Mo2SSe3 [P3m1] / r2SCAN+rVV10 / lowest optical vibration at Γ 26 cm⁻¹ / highest vibration at Γ, with the longitudinal shift 438 cm⁻¹
SrAcAlO4 [I4mm] / r2SCAN, of the electrons alone, at long wavelengths / refractive index 1.966 / birefringence 0.000
O3Rb2Sn2 [R-3m] / r2SCAN+rVV10 / formation energy -1.62 eV per atom
Cu3Se4Ti [P-43m] / linear response in PBEsol / electron-phonon coupling λ 0.50
Na2O5PbSr2 [Cm] / HSE06 hybrid DFT / calculated least direct gap 2.73 eV
Br2Te2Th [P-1] / r2SCAN+D4 / calculated band gap 1.43 eV
rubidium tribromide (RbBr3) [P2/m] / r2SCAN+rVV10 / net magnetic moment 0.00 μB per atom
AgCsTe [Pnma] / HSE06+D3 / net magnetic moment 0.00 μB per atom
vanadium antimonate (VSbO4) [I41/amd] / HSE06 hybrid DFT / calculated band gap 2.30 eV
Cr4S3Se3 [R3] / r2SCAN meta-GGA / hole mass in the heaviest direction 0.94 mₑ / holes' distance to the next band at their edge 0.10 eV / electrons' least distance to the next band, among the states near their edge 0.00 eV / holes' least distance to the next band, among the states near their edge 0.06 eV
CaZnIn [P63/mmc] / r2SCAN meta-GGA / density 5.12 g/cm³ / energy above competing phases 22 meV/atom / cohesive energy 2.43 eV/atom / states at Fermi level 0.34 per eV per atom
SbAsTe3 [P-3m1] / r2SCAN meta-GGA / density-of-states mass of the electrons 0.72 mₑ / electron mass in the lightest direction in r2SCAN 0.12 mₑ / electron mass in the heaviest direction in r2SCAN 0.21 mₑ / electrons' distance to the next band at their edge 0.43 eV / density-of-states mass of the holes 0.43 mₑ / hole mass in the lightest direction 0.33 mₑ
AlCoO6Sm2 [P21/c] / r2SCAN+U / density 7.64 g/cm³ / energy above competing phases -4 meV/atom
Br2Cs2F4Ge [I4/mmm] / DFT (PBEsol) / net magnetic moment 0.00 μB per atom
YbCdGe [P-62m] / r2SCAN meta-GGA / formation energy -0.60 eV per atom
H2KPd [P4/mmm] / r2SCAN meta-GGA / volume 14.1 Å³ per atom
Ti14OsSb [Pm-3m] / r2SCAN meta-GGA / largest atomic moment 1.28 μB / magnetisation 0.09 T / size of the spin polarisation at Fermi level 8 %
Ca3SbN [Pm-3m] / HSE06 hybrid DFT / formation energy -1.16 eV per atom
Ag3ITe [Pc] / r2SCAN+rVV10 / volume 26.2 Å³ per atom
InPd2Yb2 [P4/mbm] / r2SCAN meta-GGA / formation energy -0.83 eV per atom
sodium hexafluorobismuthate (NaBiF6) [R-3] / r2SCAN, of the electrons alone, at long wavelengths / birefringence 0.016 / refractive index 1.468
Cl2NTi2 [P-3m1] / r2SCAN+rVV10 / density 3.96 g/cm³ / energy above competing phases -30 meV/atom / cohesive energy 5.42 eV/atom / states at Fermi level 0.31 per eV per atom
MgCd(OH)4 [P-3m1] / r2SCAN+rVV10 / volume 8.8 Å³ per atom
Cu3K3P2 [Cmcm], gap: own, wavelength: 589, thickness: 500 / r2SCAN with spin-orbit coupling, by independent particles and with the shift to r2SCAN+rVV10's gap, at long wavelengths / long-wave refractive index by independent particles with spin-orbit coupling 2.76 / long-wave birefringence by independent particles with spin-orbit coupling 0.110